{"formula": "α-quartz SiO₂", "case": "C dopant on a Si site adjacent to a B dopant on a Si site, charge 0, C1 symmetry, local vibrational mode: the 5th highest of 6, in a phonon gap", "xc": "r2SCAN", "remark": "its lab check passed, but had no case like this", "harmonic vibrational frequency [1/cm]": 937, "ω_harm (defect B: ¹¹B → ¹⁰B) [1/cm]": 944}
{"formula": "fragmentation of surface-bound CNH₂ into surface-bound NH₂ and a carbon adatom on the silicon-terminated (021) face of C49 TiSi₂ (axes chosen so that a < c < b)", "xc": "optB88-vdW//rev-vdW-DF2", "remark": "not checked against measurements", "surface reaction energy ΔE, each adsorbate in its own cell [eV]": -1.64}
{"formula": "NiSi₂", "sg": "Fm3̄m", "case": "B dopant on a Ni site", "xc": "PBEsol + defect scattering theory", "remark": "not checked against measurements; the real crystal may never be dilute in its defects", "specific residual resistivity (dilute limit) [μΩ cm per at.%]": 20.6}
{"formula": "the gas-phase dissociation AlH(nBu) → Al(nBu) + H", "xc": "r2SCAN-D4//ωB97X-D3(BJ)", "remark": "not checked against measurements", "bond dissociation energy at 0 K [eV]": 2.29}